DFT results

DFT-r2SCAN gives tetragonal Ta₃FeRh₂ (space group P4/mmm) (lattice parameters set to Hf₃FeRh₂ values) (remark: without LO-TO splitting) a maximum zone-center phonon frequency (no LO-TO splitting) of 208 cm-1. DFT-PBEsol predicts that tetragonal CsSrH₂F (space group P4/mmm) (remark: doubtful) has a directionally averaged hole effective mass (harmonic mean) of 0.664 m₀. DFT-PBEsol predicts that tetragonal Ti₂Pd₃Ag (space group P4mm) has a V/N of 15.3 Å³ per atom. SevenNet-l3i5 (machine-learned potential) predicts that orthorhombic LiGaSeS (space group I2₁2₁2₁) has a V/N of 22.2 Å³ per atom.